Calculated properties

With DFT (PBEsol), we obtain for a neutral B vacancy defect in AlBNSb [P3m1, trigonal] (36-site supercell) a DOS within ~0.4 eV of EF of 0.106 states/eV per atom.